First-principles data

At the GGA-PBE level, epsilon-tantalum(III) nitride (space group P-62m) (remark: doubtful: it includes the strain energy of another functional's geometry) shows an E<sub>form</sub> of -1.17 eV/atom. In the lab, TaN (phase not stated) shows a formation enthalpy of -252 kJ/mol, or -1.31 eV/atom (298 K).
At the DFT-LDA level, In2TeS (space group P3m1) shows an E<sub>form</sub> of -0.40 eV/atom.